Crystal  System  Theory  Remark  Result
gaseous Sc(iPr)Cl2  name: dichloro(isopropyl)scandium  PBE0-D3(BJ)//ωB97X-D3(BJ)  not checked against measurements  vertical ionization potential 8.64 eV; adiabatic ionization energy (rearranged cation) 7.83 eV; electron affinity at the fixed neutral geometry 0.74 eV; adiabatic electron affinity including structural rearrangement of the anion 1.17 eV; E(neutral) − E(anion) at the rearranged anion geometry 1.58 eV
gaseous SeCl(OSiMe3)  name: chloro(trimethylsiloxo)selenium  ωB97M-V//ωB97X-D3(BJ)  not checked against measurements  vertical ionization potential 8.65 eV; adiabatic ionization potential 8.18 eV; electron affinity at the fixed neutral geometry 0.07 eV; EA (adiabatic) 1.82 eV; vertical detachment energy (VDE) of the anion 3.62 eV
gaseous ScCl2(OtBu)  name: (tert-butoxo)dichloroscandium  PBE0-D3(BJ)//ωB97X-D3(BJ)  not checked against measurements  vertical ionization potential 10.00 eV; adiabatic ionization potential 9.39 eV; electron affinity at the fixed neutral geometry 1.01 eV; EA (adiabatic) 1.23 eV; vertical detachment energy (VDE) of the anion 1.50 eV
gaseous Se(tBu)2  name: bis(tert-butyl)selenium  CCSD(T)//ωB97X-D3(BJ)  -  vertical ionization potential 7.87 eV
gaseous Hf(NMe2)3(O2CH)  name: tris(dimethylamido)(formato)hafnium  r²SCAN-D4//ωB97X-D3(BJ)  not checked against measurements  vertical ionization potential 7.20 eV; adiabatic ionization potential 6.65 eV
gaseous SnCl2(OiPr)  name: dichloro(isopropoxo)tin  CCSD(T)//ωB97X-D3(BJ)  not checked against measurements  vertical ionization potential 8.94 eV; electron affinity at the fixed neutral geometry 3.00 eV; EA (adiabatic) 3.89 eV; vertical detachment energy (VDE) of the anion 4.52 eV
gaseous PtF(acac)  name: (acetylacetonato)fluoroplatinum  B2GP-PLYP-D3(BJ)//ωB97X-D3(BJ)  not checked against measurements  vertical ionization potential 8.65 eV; adiabatic ionization potential 8.41 eV; electron affinity at the fixed neutral geometry 1.50 eV; EA (adiabatic) 1.91 eV; vertical detachment energy (VDE) of the anion 2.61 eV
gaseous LaCl3(NCMe)  name: (acetonitrile)trichlorolanthanum  CCSD(T)//ωB97X-D3(BJ)  not checked against measurements  vertical ionization potential 10.57 eV; adiabatic ionization potential 9.48 eV; electron affinity at the fixed neutral geometry 0.37 eV